Computed values

formula & space group & case & method & remark & result \\
\hline
Pb$_4$ZnS$_4$Se & R3m & - & DD-RSH-CAM+SOC & - & calculated lowest direct band-gap energy E$_{dir}$ 0.990 eV \\
HfTiAl6 & P-6m2 & - & PBEsol & - & lowest optical phonon frequency at Γ (imaginary shown as negative) 113.9 cm-1; basal-plane resistivity due to electron-phonon scattering at room temperature 27.54 uOhm cm; 300 K lattice-scattering resistivity along c 19.29 uOhm cm; electron-phonon mass enhancement parameter λ 0.429; conduction-electron mean free path at room temperature 5.810 nm \\
Na$_3$LuI$_6$ & R3 & - & r²SCAN+SOC & - & atomic volume 38 Å3/atom \\
Na2CsNbO4 & I-42m & -3% biaxial strain in the (001) plane, other dimensions held & HSE06 & - & lowest optical phonon frequency at Γ (imaginary shown as negative) 94.42 cm-1 \\
chalcopyrite LiInTe$_2$ & - & +0.8% biaxial strain in the (110) plane & r²SCAN+D3(BJ) & - & atomic volume 33 Å3/atom \\
ordered In$_{0.75}$Al$_{0.25}$As & P3m1 & -0.75% biaxial strain in the (0001) plane & HSE06 & - & calculated bandgap energy 0.8 eV \\
VW$_2$ & C2/m & - & PBEsol & - & density of states within about 0.2 eV of the Fermi energy 0.506 states/eV per atom \\
Zr$_4$CoNi & I422 & - & HSE06 & - & atomic volume 18 Å3/atom \\
KScTe$_2$ & P6$_3$/mmc & on the lattice of RbScTe2 & r2SCAN & - & mean NN distance 3.140 Å; avg. NN distance at the K site (6 neighbors) 3.600 Å \\
TiPt$_6$Pd & P4/mmm & +1% biaxial strain in the (001) plane & r2SCAN & without LO-TO splitting & highest-frequency Γ mode without LO–TO splitting 190 cm-1 \\
CaCrBr$_5$Cl & P1 & - & r²SCAN+rVV10 & - & largest atomic spin magnetic moment 2.763 μ_B \\
Cs$_2$CaI$_4$ & I4/mmm & - & r2SCAN & - & atomic volume 52 Å3/atom \\
InBN$_2$ & P-4m2 & at 4.5 GPa & MS-B86bl & - & atomic volume 10 Å3/atom \\
Mg$_4$Co$_3$PtSb$_4$ & P-43m & - & PBEsol & - & polycrystalline P-wave velocity 4.741 km/s; transverse sound velocity v$_t$ of the polycrystalline aggregate 2.530 km/s; elastic Debye temperature θ$_D$ 318.1 K \\
Li$_2$InBr$_3$ & P-4m2 & at 4 GPa & BEEF-vdW & - & atomic volume 25 Å3/atom \\
MgGeN$_2$ & P3m1 & - & r2SCAN & - & electron band mass 0.16 m_e \\
perovskite LaYO$_3$ & - & at 9 GPa & HSE06+BSE & doubtful & binding energy of the lowest Q = 0 exciton 0.579 eV; energy of the first bright exciton 5.881 eV; 589 nm refractive index with excitonic contributions included 2.091 \\
InGa$_2$Al$_3$As$_6$ & P3m1 & +1.5% biaxial strain in the (0001) plane & r2SCAN & - & energy relative to the unstrained structure 5.308 meV/atom; direction-averaged in-plane stress σ$_{ip}$ (positive for tension) 2.328 GPa \\
MgGa5O8 & F-43m & - & r2SCAN & - & formation energy per atom -2.1 eV/atom \\
MgAg$_2$SiS$_4$ & I-42m & - & vdW-DF-C09 & - & electron band mass 0.22 m_e \\
CaHOBr & P6$_3$mc & - & SevenNet-l3i5 (machine-learned potential) & - & lowest optical phonon frequency at Γ (imaginary shown as negative) 46.16 cm-1 \\
L11 PtAg & - & - & MACE-MPA-0 (machine-learned potential) & - & lowest optical phonon frequency at Γ (imaginary shown as negative) 66.88 cm-1 \\
NbAs & I4$_1$md & -2.4% biaxial strain in the (100) plane & PET-MAD-S 1.6 (machine-learned potential) & - & lowest optical phonon frequency at Γ (imaginary shown as negative) 150.8 cm-1 \\
γ-Ge3N4 & Fd-3m & +3% uniaxial strain along [111] & MN15 & - & calculated bandgap energy 4.9 eV \\